Calculated properties

Crystal & Symmetry & System & Functional & Result \\
\hline
BaFeO3 & Pm-3m & (001) plane strained biaxially by -2.25% & PBEsol+SOC & density of states within about 0.2 eV of the Fermi energy 0.232 states/eV per atom; largest single-site spin moment (m_max) 2.749 μB; maximum on-site orbital magnetic moment (absolute value) 0.023 μB \\
RuCuO3 & Pmmm & - & PBEsol & density of states within about 0.2 eV of the Fermi energy 0.602 states/eV per atom \\